hydroxylated bixbyite Y2O3(111) surface with a bridging OH density of 3.1 nm⁻², reaction O-H* + Y(MeCp)3 → O-Y(MeCp)2* + MeCpH (first ligand exchange), in-plane supercell area 1.94 nm² / HSE06-D3(BJ)//r2SCAN+rVV10 (remark: r2SCAN+rVV10 missed its lab check on barriers; a higher saddle may lie on the way) / forward reaction barrier from the adsorbed state: 1.14 eV / saddle-point energy relative to the separated reactants: -0.78 eV / reverse barrier from the adsorbed products: 0.61 eV
a-SiO2 at a surface coverage of 4.1 OH/nm², reaction O-H* + O-GeMe3* → (O)2GeMe2* + CH4 (later ligand exchange; following O-H* + GeMe4 → O-GeMe3* + CH4; the grafted Ge is bonded to one O of the surface), A_cell = 1.45 nm² / r2SCAN+rVV10 (remark: this method missed its lab check on barriers; one patch of a glass that a learned potential made) / energy barrier: 2.12 eV / reverse barrier from the adsorbed products: 2.47 eV
adsorbate-free InN(10-10), reaction NH2N(CH3)2(g) → NH2* + N(CH3)2* (dissociative adsorption; NH2 goes to the In atom and N(CH3)2 to the N atom) at two bonded surface atoms (bare In and bare N), in-plane supercell area 1.61 nm² / HSE06-D3(BJ)//r2SCAN+rVV10 (remark: r2SCAN+rVV10 missed its lab check on barriers; a carrier lies partly on the slab's underside; a higher saddle may lie on the way; its electronic state is in doubt) / forward reaction barrier from the adsorbed state: 2.80 eV / saddle-point energy relative to the separated reactants: 0.79 eV / reverse barrier: 3.03 eV
Pd(111) clean surface, reaction TiCl4 → TiCl3* + Cl* (dissociative adsorption), in-plane supercell area 1.05 nm² / RPBE//r2SCAN+rVV10 (remark: r2SCAN+rVV10 missed its lab check on barriers; its electronic state is in doubt) / forward reaction barrier from the adsorbed state: 0.18 eV / saddle-point energy relative to the separated reactants: 0.50 eV / reverse barrier: 0.41 eV / ΔE‡_overall, largest rise from any state to a subsequent one: 0.50 eV
otherwise clean AlAs(110), reaction AsH3(g) + CH3* → AsH2* + CH4(g) (exchange with a surface group; the molecule's H atom bonds to the surface group's C atom, and the rest of the molecule stays on the surface) at a surface Al atom, a neighbouring As bears H, 1.36 nm² cell / r2SCAN+rVV10 (remark: not checked against measurements) / forward reaction barrier from the adsorbed state: 0.89 eV / saddle-point energy relative to the separated reactants: -0.01 eV / reverse barrier from the adsorbed products: 1.01 eV
slab of Ge(100)-(2×1) with one SH and one H bonded to every dimer, SH lining one side of the row and H the other, etch step (*Ge)2(*GeH)Ge(SH) + HBr(g) → (*Ge)2(*GeH)GeBr + H2S(g) (HBr replacing SH), at the Ge whose 2.27 Å bond ruptures, initially bound to S at 2.27 Å and to Ge at 2.45, 2.46 and 2.51 Å, lateral cell area 1.28 nm² / HSE06-D3(BJ)//r2SCAN+rVV10 (remark: r2SCAN+rVV10 missed its lab check on barriers) / ΔE‡ relative to the adsorbed reactants: 0.69 eV / relative TS energy (separated reactants = 0): 0.25 eV / reverse barrier from the adsorbed products: 0.89 eV
hydroxylated wurtzite ZnO(10-10), with 3.0 terminal OH, 3.0 bridging OH and 3.0 H2O per nm², reaction O-H* + SiCl4 → O-SiCl3* + HCl (first ligand exchange), 1.34 nm² cell / RPBE//r2SCAN+rVV10 (remark: r2SCAN+rVV10 missed its lab check on barriers; a barrierless path may exist; a higher saddle may lie on the way; a lower path may exist; the saddle covers only part of the step) / activation barrier relative to an intermediate: 1.90 eV / saddle-point energy relative to the separated reactants: 1.64 eV / activation energy of the reverse step, largest rise from a minimum to a saddle: 1.23 eV
otherwise H-covered Si(110), reaction AsH2C(CH3)3(g) → AsHC(CH3)3* + H* (dissociative adsorption) at two top atoms that face each other across a trough (bare Si and bare Si), 1.25 nm² cell / r2SCAN+rVV10 (remark: this method missed its lab check on barriers) / energy barrier measured from the start of the path: 0.26 eV / saddle-point energy relative to the separated reactants: -0.69 eV / reverse barrier: 1.95 eV
Ir(111) clean surface, reaction Co(C5H5)(CO)* → Co(C5H5)* + CO* (further dissociation; following CoCp(CO)2 → Co(C5H5)(CO)* + CO*; the grafted Co is bonded to three Ir of the surface), in-plane supercell area 1.02 nm² / RPBE//r2SCAN+rVV10 (remark: not checked against measurements; a structure isn't fully relaxed; other bonds change too; the saddle may be that of another motion; the starting surface has a lower form) / E_a,fwd, largest local-minimum-to-saddle rise: 0.01 eV
amorphous SnO2, reaction Sn-O + NH3 → Sn-NH2 + H-O of one molecule with one Sn-O bond, at one 2.12 Å bond picked as typical, with the attacked Sn bonded to 6 O, and the leaving O to 4 Sn at angles of 95°, 100° and 117° to the bond / rev-vdW-DF2 on r2SCAN+rVV10 geometries (remark: barely checked against measurements; a learned potential made the glass; other bonds change too; probably about 0.2 eV too low, to judge by coupled cluster on molecules; the search is unsure in glasses with a metal; includes the molecule's move from another atom, where it may react more easily) / E_a (from the molecule's lowest state next to the bond): 1.08 eV
NH2/NH-terminated β-Si3N4(10-10) (4.5 NH2 nm⁻², 4.5 NH nm⁻²), reaction NH2* + H2S → SH* + NH3 (surface group's replacement), in-plane supercell area 1.32 nm² / ωB97M-V//r2SCAN+rVV10 with a CCSD(T) cluster correction (remark: not checked against measurements) / E_a,fwd, largest local-minimum-to-saddle rise: 0.99 eV
otherwise H-terminated AlN(0001), reaction GaCl(g) + NH2* → NH(GaHCl)* (insertion in a surface bond) at a surface Al atom, 0.75 ML H coverage, H on an adjacent Al, 1.00 nm² surface cell / ωB97M-V//r2SCAN+rVV10 (remark: not checked against measurements; a lower path may exist; the surface rearranged as it relaxed) / forward reaction barrier from the adsorbed state: 2.84 eV / saddle-point energy relative to the separated reactants: 0.67 eV
pristine rutile GeO2(110), etch step CH3F(g) → CH3 (on 1 O) + F (on 1 Ge) (CH3F breaking its C-F bond), A_cell = 1.07 nm² / rev-vdW-DF2//r2SCAN+rVV10 (remark: not checked against measurements; sensitive to the slab's thickness) / ΔE‡ relative to the adsorbed reactants: 1.45 eV / relative TS energy (separated reactants = 0): 0.79 eV / reverse barrier: 2.52 eV
Si0.5Ge0.5(100)-(2×1), with one H on each dimer atom, etch step (*Ge)(*Si)(*SiH)Ge(OH) + H2O(g) → (*Si)(*SiH)Ge(OH)2 + *GeH (H2O breaking the Ge-Ge back bond), at the Ge that starts bonded to O at 1.81, Si at 2.40, Si at 2.47 and Ge at 2.45 Å, whose 2.45 Å bond breaks, 1.22 nm² cell / r2SCAN+rVV10 (remark: this method missed its lab check on barriers; one random arrangement of the alloy) / ΔE‡ relative to the adsorbed reactants: 1.76 eV / relative TS energy (separated reactants = 0): 1.26 eV / reverse barrier: 0.75 eV
amorphous HfOF2, ligand transfer F* + SiHCl(CH3)2 → Cl* + SiHF(CH3)2, which hands Cl to a top Hf atom (originally bonded to 6 F), 1.39 nm² slab cell / ωB97M-V//r2SCAN+rVV10 (remark: r2SCAN+rVV10 missed its lab check on barriers; a higher saddle may lie on the way; one site of one small amorphous model; the barrier may be largely the molecule's release from another site) / intrinsic barrier from the adsorbed state: 1.04 eV / transition-state energy vs. reactants at infinite separation: 0.02 eV / reverse barrier from the adsorbed products: 0.87 eV
Pt(111) clean surface, reaction NH3 → NH2* + H* (dissociative adsorption), in-plane supercell area 1.07 nm² / RPBE//r2SCAN+rVV10 (remark: r2SCAN+rVV10 missed its lab check on barriers; its electronic state is in doubt) / forward reaction barrier from the adsorbed state: 1.38 eV / saddle-point energy relative to the separated reactants: 0.80 eV / reverse barrier: 0.15 eV
a-Al2O3 with an areal fluorine density of 7.2×10¹⁴ cm⁻², ligand transfer F* + Ga(NMe2)3 → NMe2* + GaF(NMe2)2, which hands NMe2 to a top Al atom (originally bonded to 2 O and 2 F), 1.11 nm² slab cell / HSE06-D3(BJ)//r2SCAN+rVV10 (remark: r2SCAN+rVV10 missed its lab check on barriers; a higher saddle may lie on the way; one patch of a glass that a learned potential made; the surface is metastable, as it has a lower form) / intrinsic barrier from the adsorbed state: 1.20 eV / transition-state energy vs. reactants at infinite separation: -1.01 eV / reverse barrier from the adsorbed products: 0.22 eV / maximum energy climb along the path through desorption, from any state to a later one: 2.39 eV
monoclinic HfO2(-111) bearing 2.3 terminal OH and 2.3 bridging OH per nm² (hydroxylated), reaction OH* + MeOH → OMe* + H2O (surface group's replacement), A_cell = 1.31 nm² / RPBE//r2SCAN+rVV10 (remark: not checked against measurements; the barrier may be largely the molecule's release from another site) / barrier height ΔE‡ referenced to the adsorbed reactant state: 0.42 eV / relative energy of the TS (separated reactants = 0): -0.15 eV / reverse barrier from the adsorbed products: -0.04 eV / largest energy rise from any state to any later state along the reaction coordinate, including product desorption: 0.82 eV
fluorinated bixbyite In2O3(111), with 10.1 F per nm², etch step *InF3 + *O + HF(g) + H2O(g) → *InF3-F + *O-H + H2O(g) (HF splitting its H-F bond over InF3 and O, with H2O as the proton's relay), at a site with one In that starts bonded to O at 2.09, O at 2.17, O at 2.29, F at 2.11, F at 2.16 and F at 2.24 Å, 1.78 nm² cell / HSE06-D3(BJ)//r2SCAN+rVV10 (remark: not checked against measurements; a higher saddle may lie on the way; a lower path may exist; a surface atom is also pulled from its site; the surface has many forms, and lower ones may exist) / ΔE‡ relative to the adsorbed reactants: 1.57 eV / relative TS energy (separated reactants = 0): -0.32 eV / reverse barrier from the adsorbed products: 0.87 eV / overall activation barrier including desorption (largest uphill energy difference from any state to a later one): 1.64 eV
a-La2Si2O7, reaction Si-O + NH3 → Si-NH2 + H-O of one molecule with one Si-O bond, single reaction site chosen for low E_product, 1.64 Å bond, first shell of attacked Si: 4 O, of leaving O: 1 Si and 2 La, θ at O = 86° and 165° relative to the bond / r2SCAN on r2SCAN+rVV10 geometries (remark: barely checked against measurements; a learned potential made the glass; other bonds change too; probably about 0.2 eV too low, to judge by coupled cluster on molecules; the search is unsure in glasses with a metal; includes the molecule's move from another atom, where it may react more easily) / E_a (from the molecule's lowest state next to the bond): 2.83 eV
hydroxylated anatase TiO2(001), with 4.7 terminal OH per nm², reaction OH* + N2H4 → NHNH2* + H2O (surface group's replacement), 1.28 nm² cell / r2SCAN+rVV10 (remark: not checked against measurements; a barrierless path may exist) / forward reaction barrier from the adsorbed state: 0.77 eV / saddle-point energy relative to the separated reactants: -0.35 eV / reverse barrier from the adsorbed products: 0.06 eV / overall barrier height, largest energy difference between any state and a later, higher one, counting desorption: 1.44 eV
amorphous AlOF, ligand transfer F* + BBr3 → Br* + BFBr2, which hands Br to a top Al atom (originally bonded to 4 F and 2 O), 1.39 nm² slab cell / RPBE//r2SCAN+rVV10 (remark: r2SCAN+rVV10 missed its lab check on barriers; a lower path may exist; one site of one small amorphous model; the saddle may be that of another motion; the starting site has a lower form) / energy barrier from the start of the reaction path: 1.22 eV / transition-state energy vs. reactants at infinite separation: 1.49 eV / reverse barrier from the adsorbed products: 0.25 eV
LiF(100), ligand transfer F* + SiI(CH3)3 → I* + SiF(CH3)3, which hands I to a top Li atom (originally bonded to 5 F), 1.18 nm² cell / r2SCAN+rVV10 (remark: this method missed its lab check on barriers) / intrinsic barrier from the adsorbed state: 1.33 eV / transition-state energy vs. reactants at infinite separation: 0.97 eV / reverse barrier from the adsorbed products: 0.89 eV
a-Al3O3N, reaction Al-N + NH3 → Al-NH2 + H-N of one molecule with one Al-N bond, one representative site: d(Al–N) = 1.92 Å, attacked Al neighbors 2 O + 2 N, leaving N neighbors 4 Al, ∠Al–N–Al = 100°, 101°, 113° from this bond / rev-vdW-DF2 on r2SCAN+rVV10 geometries (remark: barely checked against measurements; a learned potential made the glass; other bonds change too; probably about 0.2 eV too low, to judge by coupled cluster on molecules; the search is unsure in glasses with a metal; includes the molecule's move from another atom, where it may react more easily) / E_a (from the molecule's lowest state next to the bond): 2.01 eV